MgFeRh4Al2 (P4/mmm); r2SCAN; B$_{0}$: 193 GPa
Pb$_{4}$SSe$_{2}$Te (#10); PET-OMAD-S (machine-learned potential); B$_{0}$: 48 GPa
Cs$_{2}$Ag$_{2}$HfS$_{4}$ (#21); PET-MAD-S 1.6 (machine-learned potential); B$_{0}$: 25 GPa
La2RhIn4Ge2 (I4/mmm); PBEsol; B$_{0}$: 77 GPa
P$_{2}$Te$_{3}$ (#12); vdW-DF2; B$_{0}$: 26 GPa
SnWO$_{5}$ (#5); MACE-MPA-0 (machine-learned potential); B$_{0}$: 120 GPa
FePd$_{3}$Ni$_{4}$ (#139); r2SCAN; B$_{0}$: 196 GPa
CoRhAs2 (Pmc21); r2SCAN; B$_{0}$: 170 GPa
Hf$_{2}$FeIr$_{2}$CoGa$_{2}$ (#115); MACE-MPA-0 (machine-learned potential); B$_{0}$: 195 GPa
Mn$_{2}$CuCd (#216); PET-OMat-S (machine-learned potential); B$_{0}$: 85 GPa
ZnAl$_{4}$As$_{4}$Se (#160); MACE-MPA-0 (machine-learned potential); B$_{0}$: 78 GPa
Hf$_{3}$Co$_{2}$NiSi$_{3}$ (#156); MACE-MPA-0 (machine-learned potential); B$_{0}$: 143 GPa
Nb$_{2}$TaSiGe$_{5}$ (#5); r2SCAN; B$_{0}$: 162 GPa
Rb2NaP (P63/mmc); LDA; B$_{0}$: 19 GPa
B$_{6}$PAs$_{3}$Sb$_{2}$ (#156); r2SCAN; B$_{0}$: 129 GPa
CaCd$_{2}$AsSb (#156), lattice parameters set to CaMg$_{2}$AsSb values; PET-OMat-S (machine-learned potential); B$_{0}$: 48 GPa